1. NaCl-type SrS, Li_i^0 center, cell size N_atoms = 32: PBE (remark: doubtful: the moment doesn't fit the electron count, so bands are partly filled on this k-mesh) net μ_spin per cell 0.552 Bohr magnetons, largest local spin magnetic moment μ_spin 0.007 Bohr magnetons